Compound	Space group	System	experiment	Theory	Theoretical energy gap [eV]
Li2HfIn3	P4/mmm, no. 123	-	-	r²SCAN+SOC	0.00
HfZr2TiO8	Pm, no. 6	-	-	evGW0@r²SCAN	6.01
InGa3BBi5	R3m	on the lattice of InGa3BSb5	-	DFT-HSE06	0.00
ottemannite (Sn2S3)	Pnma	+0.5% uniaxial strain along [010]	unstrained Sn2S3 (Pnma): band gap 1.1 eV (single crystal, 300 K, indirect, XPS and IPES)	PBEsol0	1.94
Be2CdZn2S5	R3m	+3% biaxial strain in the (11-20) plane	-	r²SCAN+D4	2.21
Sr3CaO4	Pm-3m, no. 221	-1% uniaxial strain along [001]	-	mBEEF	4.00
Ca6Se3O2	C2/m, no. 12	-	-	DFT-HSE06	0.68
Ca2MgAsSb	Cmc2_1, no. 36	-	-	DFT-PBEsol	0.97